cubic La<sub>6</sub>Mg<sub>23</sub>Te [Fm-3m]
functional: DFT-r2SCAN
bulk modulus: 40 GPa

orthorhombic Ru<sub>4</sub>Al<sub>3</sub>P [Pmmm]
functional: DFT-r2SCAN
bulk modulus: 231 GPa

AgScCr2O7 [C2]
functional: r2SCAN+U
bulk modulus: 97 GPa

tetragonal MgRuNbO<sub>6</sub> [P4<sub>2</sub>nm]
functional: DFT-r2SCAN
bulk modulus: 188 GPa

tetragonal Eu<sub>2</sub>Cu<sub>6</sub>P<sub>5</sub> [I4/mmm]
functional: DFT-r2SCAN
bulk modulus: 106 GPa

Nb2PdCu [P4/mmm]
functional: DFT-r2SCAN
bulk modulus: 188 GPa

triclinic C<sub>14</sub>H<sub>14</sub>MnN<sub>10</sub> [P-1]
functional: r2SCAN+rVV10
bulk modulus: 17 GPa

tetragonal ZrCu<sub>2</sub>Al<sub>2</sub> [P4/nmm]
functional: DFT-r2SCAN
bulk modulus: 128 GPa